{"formula": "(110) MoGeSi surface", "sg": "P4/mmm", "case": "film thickness 4.6 Å", "xc": "PBEsol", "electron work function [eV]": 4.5}